Simulation summary

Calculations on TeS (space group P3_121, No. 152) with r2SCAN+rVV10 yield a heat of formation of 0.05 eV/atom.
Calculations on ZnGa2SnN4 (space group Pc, No. 7) with HSEsol yield a volume of 12.1 Å3/atom.
With r2SCAN, we obtain for Bi16NiPtTi14O56 (space group C2, No. 5) a net magnetic moment μ of 0.02 μB/atom.
Calculations on Ta3CuC2 (space group P6_3/mmc, No. 194) with r2SCAN yield a volume of 12.9 Å3/atom.
Calculations on the (001) surface of Ti3BN (space group P21/m) with r2SCAN yield a surface energy γ of 2.02 J m⁻².
In experiments on CdS (P63mc), the formation enthalpy is -0.746 eV/atom (298 K). With r2SCAN+rVV10, we obtain for rock salt CdS a heat of formation of -0.75 eV/atom.
Calculations on the (01-12) Sc12Hf11WN24 surface (space group P-3m1, No. 164) with the study of adsorption in HSE06 (starting from r2SCAN's structures) yield a ΔE_H* (HSE06) of -0.92 eV, a ΔE_N* (HSE06) of -0.85 eV and a hydrogen adsorption energy minus nitrogen adsorption energy with the HSE06 hybrid functional of -0.07 eV.
With r2SCAN, we obtain for Li2Hf3N4 (space group P6_3mc, No. 186) a shear modulus μ of 136 GPa and a Young modulus of 328 GPa.